First-principles data

| formula | space group | system | method | volumetric change [%] |
|---|---|---|---|---|
| smithsonite (ZnCO3) | R-3c | at 3 GPa | DFT-r2SCAN | -2.161 |
| ZnSiN2 | R-3m | at 2 GPa | DFT-PBEsol | -0.782 |
| Al2GaInN4 | P-42m, tetragonal | at p = 5 GPa | DFT-r2SCAN | -2.482 |
| rhombohedral Ta-Co-Al compound Ta$_2$CoAl$_3$ | R-3m | at 5 GPa | DFT-r2SCAN | -2.509 |
| 1T-NbSe$_2$ | - | at 4 GPa | rVV10 | -7.195 |
| B3N2As | P3m1 | at 8 GPa | DFT-r2SCAN | -3.159 |
| rhombohedral CIN | R3m | at 4 GPa | HSE06+D3 | -26.49 |
| ScInN2 | R-3m | at 4 GPa | DFT-PBEsol | -1.934 |
| tetragonal Ni-Au compound NiAu | P4/nmm | at 4 GPa | DFT-r2SCAN | -2.409 |
| wurtsalt ZnZrN$_2$ | - | at 2.5 GPa | DFT-r2SCAN | -1.243 |
| trigonal TiHfSSe$_3$ | P3m1 | at 1 GPa | r²SCAN+rVV10 | -2.842 |
| Ba2SH2 | P-3m1 | at 1.5 GPa | DFT-r2SCAN | -3.828 |
| V3Cu2 | I4/mmm | at 9 GPa | DFT-r2SCAN | -4.271 |
| trigonal V-Fe compound V$_2$Fe | P-3m1 | at 2.5 GPa | DFT-r2SCAN | -1.023 |
| rhombohedral Mg$_2$Pb$_2$SnS$_5$ (magnesium lead tin sulfide) | R3m | at 3 GPa | DFT-r2SCAN | -4.124 |
| TaMo8 | I4/mmm | at 3 GPa | DFT-r2SCAN | -1.094 |
| tetragonal GaAl$_2$P$_2$Sb | I-4m2 | at 4 GPa | DFT-r2SCAN | -4.684 |
| rhombohedral Si$_5$Ge$_3$Sn$_2$ | R3m | at 4 GPa | DFT-r2SCAN | -4.869 |
| chalcopyrite AgAlSe$_2$ | - | at 1.5 GPa | DFT-r2SCAN | -2.376 |
| α-B$_6$O | - | at 2 GPa | DFT-r2SCAN | -0.840 |
| Ge3Si2C | I-4m2 | at 5 GPa | DFT-r2SCAN | -4.379 |
| epsilon-InSe | P-6m2 | at 2 GPa | r²SCAN+D3(BJ) | -5.999 |
| trigonal Tl$_2$ZrF$_6$ (thallium zirconium fluoride) | P-3m1 | at 2.5 GPa | DFT-r2SCAN | -6.553 |
| Ba2AgCuTe2F2 | No. 115 | at p = 4 GPa | DFT-r2SCAN | -7.015 |
| tetragonal BaCu$_2$O$_2$ (barium copper oxide) | I4$_1$/amd | at 3 GPa | DFT-r2SCAN | -3.705 |
| tetragonal OF$_2$ | I4$_1$/amd | at 0.5 GPa | HSE06+D3 | -7.303 |
| rhombohedral Ti$_3$S$_3$Se$_2$Te | R3 | at 0.5 GPa | r²SCAN+D3(BJ) | -1.495 |
| rhombohedral SnSiGe$_2$ | R3m | at 2 GPa | DFT-r2SCAN | -2.809 |
| rhombohedral SnGe$_4$ (tin germanide) | R3m | at 6 GPa | DFT-r2SCAN | -7.707 |
| trigonal Sn$_2$GeSTe$_2$ | P3m1 | at 2 GPa | DFT-r2SCAN | -5.618 |
| rhombohedral Al$_5$AsSb$_4$ | R3m | at 1.5 GPa | DFT-r2SCAN | -2.401 |
| Al4BAs3Sb2 | R3m | at 1 GPa | DFT-r2SCAN | -1.419 |